trigonal BaCaNi3 (No. 156) by r²SCAN+rVV10 => bandwidth of hyperbolic dispersion 0.00 eV, average interband contribution to Im(ε) in the 800–2500 nm range 33